Simulation summary

Q: What does SevenNet-l3i5 (machine-learned potential) give for YInIr2O7 (yttrium indium iridium oxide) (Imma)?
A: The bulk modulus is 190 GPa.

Q: What does BEEF-vdW give for V5Ge3 (vanadium germanide) (P6_3/mcm)?
A: The density of states within about 0.4 eV of the Fermi level is 0.996 states/eV per atom, the spin polarisation near the Fermi level is 3.07 % and the largest spin moment on one atom is 0.331 μB.

Q: What does HSE06+D3 give for cyclohexasulfur (S)?
A: The lattice constant a is 10.91 Å, the density is 2.050 g/cm³, the mean distance to the nearest neighbour is 2.044 Å, the shortest distance from S to its first shell of neighbours is 2.044 Å and the longest distance from S to its first shell of neighbours is 2.044 Å.
Experimentally, it has a = 10.818, c = 4.28 Å (rhombohedral S6, hexagonal axes) and a density of 2.14 g/cm³ (epsilon rhombohedral (S6 rings)).

Q: What does r2SCAN+rVV10 give for HgMoO4 (mercury molybdenum oxide) (I4_1/a) (remark: without LO-TO splitting)?
A: The highest zone-center phonon frequency is 868 cm-1.

Task: estimate the MS1 result for ZrNi2Si2 (zirconium nickel silicide) (I4/mmm).
Answer: formation energy -0.8 eV/atom

Q: What does MACE-MPA-0 (machine-learned potential) give for TiAu3 intermetallic (Pmmn)?
A: The bulk modulus is 147 GPa.

Task: estimate the HSEsol result for Mn6Fe3Co2Ni intermetallic (Cm) (biaxially strained by +1.5% in the (001) plane, cell otherwise fixed).
Answer: density of states within about 0.4 eV of the Fermi level 0.835 states/eV per atom

Q: What does PET-OMat-S (machine-learned potential) give for TiFe2Al intermetallic (P4/mmm) ((100) biaxial strain, ε = -0.75%)?
A: The lowest optical phonon at the zone centre (negative if imaginary) is 195.4 cm⁻¹.

Task: estimate the vdW-DF3-opt1 result for Sr2PdAg intermetallic (P4/mmm) (remark: doubtful: it includes the strain energy of another functional's geometry).
Answer: energy relative to the P21/m structure 38.45 meV/atom

Task: estimate the PBEsol+DMFT result for MnNiS2 (manganese nickel sulfide) (R-3m).
Answer: largest lasting moment of a d shell in the paramagnet 1.929 μB and largest instantaneous moment of a d shell 2.473 μB

Q: What does DFT (LDA) give for K2HgSnSe4 (potassium mercury tin selenide) (I-42m)?
A: The bulk modulus is 28 GPa.

Q: What does DFT (PBEsol) give for Cs2LiGaF6 (cesium lithium gallium fluoride) (Fm-3m)?
A: The density is 4.957 g/cm³, the mean distance to the nearest neighbour is 2.185 Å, the lattice constant a is 8.489 Å and the mean distance from the Cs site to its 12 nearest neighbours is 3.007 Å.

Task: estimate the PET-MAD-S 1.6+D3(BJ) (machine-learned potential) result for CS2 (P4_2/mnm) (remark: doubtful: it relaxed to a cell whose proportions differ from the given one's by over 8%).
Answer: volume 27 Å³/atom

Task: estimate the TPSS result for TiMnO4 (P21/c) (+2% biaxial strain in the (001) plane).
Answer: calculated band gap 0.7 eV

Q: What does MACE-MPA-0 (machine-learned potential) give for UPt2In intermetallic (Fm-3m) (remark: not the ground state; without LO-TO splitting)?
A: The highest zone-center phonon frequency is 124 cm-1.

Task: estimate the vdW-DF3-opt1 result for ordered Cd0.25Hg0.75Te (I-42m) ((100) biaxial strain, ε = +2%).
Answer: energy relative to the unstrained cell 2.730 meV/atom and mean in-plane stress, positive in tension 0.635 GPa

Q: What does DFT (r2SCAN) give for Ge3Hg3Se5Te (C2/m)?
A: The density is 7.826 g/cm³, the mean distance to the nearest neighbour is 2.814 Å, the lattice constant a is 12.80 Å, the lattice constant b is 5.763 Å, the lattice constant c is 8.124 Å and the β of the conventional cell is 108.1 °.

Q: What does MACE-MPA-0 (machine-learned potential) give for LaCoIr intermetallic (Imma) (pressurized to 5 GPa) (remark: without LO-TO splitting)?
A: The highest zone-center phonon frequency is 205 cm-1.

Task: estimate the DFT (r2SCAN) result for HgMg2S2Te (I-4m2) (cell parameters taken from Cd2HgS2Te).
Answer: calculated smallest direct gap 1.351 eV

Q: What does DFT (LDA) give for C2O6SrZn (R-3)?
A: The calculated band gap is 3.8 eV.

Q: What does r2SCAN+D3(BJ) give for Mo2ReS4Se2 (Cm)?
A: The shortest distance from Se to its first shell of neighbours is 2.528 Å and the longest distance from Se to its first shell of neighbours is 2.531 Å.

Task: estimate the MS-PBEl result for Mg2ZrMnN4 (magnesium zirconium manganese nitride) (P2/m) (remark: doubtful).
Answer: mean electron effective mass 0.51 m_e

Q: What does DFT (r2SCAN) give for Sr2Cu2HfSe5 (strontium copper hafnium selenide) (C2/m) (remark: doubtful: the gap is so narrow that the bands may be inverted)?
A: The hole mass (harmonic mean over directions) is 0.475 m_e.

Task: estimate the MACE-MPA-0 (machine-learned potential) result for VMnFeZn (F-43m) (remark: without LO-TO splitting).
Answer: highest zone-center phonon frequency 241 cm-1